We ran r²SCAN ΔSCF on r²SCAN+rVV10 geometries on an O atom (bonded to O, and to N of the surface) of intact adsorbed O3 on aminated monoclinic HfO2(001), with 3.8 bridging NH2 and 3.8 bridging OH per nm² (coverage 0.95 per nm²) (remark: its lab check passed, but had no case like this; the surface is metastable, as it has a lower form; at best metastable, as a reacted form is lower; a bond of the surface opens; less sure, as electrons probably drifted into a level that the hole pulls down) and found that its O 1s core ionization energy (relative to the vacuum level of the surface with no adsorbate, calibrated using one experimental peak) is 538.50 eV, its O 1s CLS relative to the substrate component is 3.79 eV and its relaxation contribution to the O 1s chemical shift with respect to the substrate peak is 0.70 eV.
When a surface O atom (bonded to C and Si, and to Al of the adsorbate; 0.9 Å below the adsorbate-free surface's top heavy atom) beside reacted AlMe3 (split into C2H6Al (on O) and C2H6 (with CH3 from the slab, with no bond to the surface)) on α-cristobalite SiO2(101) with a surface OCH3 density of 4.9 nm⁻² (coverage 0.61 per nm²) is calculated with HSE06 ΔSCF on r²SCAN+rVV10 geometries (remark: its lab check passed, but had no case like this; other products may be lower), the O 1s core ionization energy (relative to the vacuum level of the surface with no adsorbate, calibrated using one experimental peak) is 538.23 eV and the O 1s CLS relative to the substrate component is 1.43 eV.
When an O atom (in C4H10AlO4; bonded to 2 O) of the adsorbed product of the step O-AlMe(OiPr)* + O3 → O-Al(OiPr)(OOOMe)* (earlier: AlMe2(OiPr) monomer binds at O-H and loses Me as CH4) on hydroxylated α-Al2O3(0001), with 15.3 bridging OH per nm² (coverage 0.73 per nm²) is calculated with r²SCAN ΔSCF on r²SCAN+rVV10 geometries (remark: its lab check passed, but had no case like this; the product may have lower forms; less sure, as electrons probably drifted into a level that the hole pulls down), the O 1s core ionization energy (relative to the vacuum level of the surface with no adsorbate, calibrated using one experimental peak) is 538.70 eV, the O 1s CLS relative to the substrate component is 4.46 eV and the relaxation contribution to the O 1s chemical shift with respect to the substrate peak is 0.17 eV.